compound; symmetry; theory; states at the Fermi level [per eV per atom]
La-Pd-In compound La5Pd6In11; Cmmm; r²SCAN; 0.34